Simulation summary

At the DFT-r2SCAN level, LiMnIO6 (P312) shows an ab-plane effective electron mass of 1.8 m_0 and an electron effective mass along c of 9.5 m_0.

According to DFT-r2SCAN, W9C4 (R32, no. 155) has a plasma energy ħω_p of 3.00 eV, a Fermi velocity v_F (rms) of 3.38 ×10⁵ m/s, a figure of merit ρ_0λ of 19.7 ×10⁻¹⁶ Ω m², a minimum unscreened plasma frequency of 2.96 eV, a largest principal plasma frequency of 3.02 eV and a ρ_0λ along the best axis of 19.6 ×10⁻¹⁶ Ω m².

At the DFT-r2SCAN level, NaAgInF6 (P42nm) shows a minimum indium–fluorine bond distance d_min of 2.05 Å, a minimum silver–fluorine bond distance d_min of 2.11 Å and a minimum sodium–fluorine bond distance d_min of 2.17 Å.

At the DFT-r2SCAN level, Nb5Al2C3 (R-3m, no. 166) shows an imaginary part of the dielectric constant due to interband transitions at 3 eV of 19 and an imaginary part of the dielectric constant due to interband transitions at 5 eV of 11.

At the r²SCAN+U level, Na2Cu7O2(SeO3)4Cl4 (P-1, no. 2) shows a magnetic transition temperature (MFA) of 86 K, a paramagnetic Curie temperature θ_p of 6.2 K and a magnon band width of 87 meV.

According to DFT-r2SCAN, WCo2Pt (I-4m2) has a μ_0M_s of 0.58 T and a spin polarization at the Fermi level of 32 %.

According to DFT-r2SCAN, Sc2FeCo5B2 (P4/mbm, no. 127) has an average net Bader charge per Sc atom of 1.53 e, an average net Bader charge per Fe atom of 0.17 e, an average net Bader charge per Co atom of -0.41 e and an average net Bader charge per B atom of -0.61 e.

At the DFT-r2SCAN level, Zr5Si2Sb2 (Cmce, no. 64) shows an EFG tensor eigenvalue V_zz for Si of 2.39 ×10²¹ V/m², a silicon electric field gradient (EFG) asymmetry parameter of 0.10, an EFG tensor eigenvalue V_zz for Sb of 7.27 ×10²¹ V/m², an antimony electric field gradient (EFG) asymmetry parameter of 0.54, a magnitude of C_Q(Sb) of 95.5 MHz and a highest NQR transition frequency for Sb of 27.3 MHz.

According to DFT-r2SCAN, SrSmCuS3 (Pnma, no. 62) has an average electron effective mass of 0.64 m_0.

At the DFT-HSE06 level, HgPdP2O7 (C2/c, no. 15) shows a theoretical bandgap of 3.42 eV.

At the r²SCAN+rVV10 level, AgInSnSe4 (Imma) shows an average net Bader charge per Ag atom of 0.35 e, an average net Bader charge per In atom of 1.25 e, an average net Bader charge per Sn atom of 1.37 e and an average net Bader charge per Se atom of -0.74 e.

According to DFT-r2SCAN, SrMg3Ag2 (P6/mmm, no. 191) has an elastic modulus c11 of 62.2 GPa, an elastic modulus c12 of 24.6 GPa, an elastic modulus c13 of 35.2 GPa, an elastic modulus c33 of 79.0 GPa and an elastic modulus c44 of 25.8 GPa.

According to DFT-HSE06, Na3LiI4 (Cmmm, no. 65) has a theoretical smallest direct band-gap energy E_g,dir of 4.85 eV, a bandgap calculated with spin–orbit coupling (SOC) of 4.49 eV and a theoretical minimum direct band gap with spin-orbit coupling of 4.49 eV.

At the DFT-r2SCAN level, Ti4ZnAl5 (P4/m, no. 83) shows an average imaginary part of the interband relative permittivity (800–2500 nm) of 38.

At the DFT-r2SCAN level, Y3Fe7Cu2 (R-3m) shows a local magnetic moment on Cu of 0.07 μ_B.

At the r²SCAN+rVV10 level, (NH4)2S2O5 (Pnma, no. 62) shows an average net Bader charge per N atom of -1.14 e, an average net Bader charge per H atom of 0.50 e, an average net Bader charge per S atom of 2.58 e and an average net Bader charge per O atom of -1.38 e.

According to DFT-r2SCAN, Mg5Rh4In (P4/mmm, no. 123) has a theoretical bandgap of 0.00 eV.

At the r²SCAN+rVV10 level, Mg2HgTe3 (Cc) shows a bulk modulus K of 40 GPa.

According to r²SCAN+rVV10, CsRb2NbTe4 (I-42m) has a minimum niobium–tellurium bond distance d_min of 2.63 Å, a minimum rubidium–tellurium bond distance d_min of 3.56 Å and a minimum cesium–tellurium bond distance d_min of 3.72 Å.

According to DFT-r2SCAN, BaOs(PO4)2 (C2/m, no. 12) has a total magnetic moment per atom of 0.00 μB per atom.

At the r²SCAN+rVV10 level, Cs4Cu2BiAs (Amm2, no. 38) shows a magnitude of C_Q(Bi) of 102 MHz, a highest NQR transition frequency for Bi of 16.6 MHz, an EFG tensor eigenvalue V_zz for As of 3.86 ×10²¹ V/m², an arsenic electric field gradient (EFG) asymmetry parameter of 0.56, a magnitude of C_Q(As) of 29.1 MHz and a highest NQR transition frequency for As of 15.3 MHz.

At the DFT-r2SCAN level, CaRu2Ga3 (Cmcm, no. 63) shows a minimum ruthenium–gallium bond distance d_min of 2.47 Å and a minimum calcium–gallium bond distance d_min of 3.00 Å.

According to DFT-r2SCAN, CrFeIr (P-6m2, no. 187) has a mean atomic volume of 13.0 A^3/atom.

According to r²SCAN+rVV10, La2NiBeI (P-6m2) has a beryllium electric field gradient (EFG) asymmetry parameter of 0.00, a magnitude of C_Q(Be) of 0.600 MHz, a highest NQR transition frequency for Be of 0.300 MHz, an EFG tensor eigenvalue V_zz for I of 12.4 ×10²¹ V/m², an iodine electric field gradient (EFG) asymmetry parameter of 0.00 and a magnitude of C_Q(I) of 207 MHz.